[mBJ] orthorhombic perovskite scandium aluminate, Ge replacing Al, 25% Ge: total spin magnetic moment of the cell = 1 μB, largest local spin magnetic moment μ_spin = 0.456 μB
[MS2] cubic LiScNiSi [No. 216], neutral Li-on-Si antisite defect, 32-atom cell: total spin magnetic moment of the cell = 1.074 μB, largest local spin magnetic moment μ_spin = 0.103 μB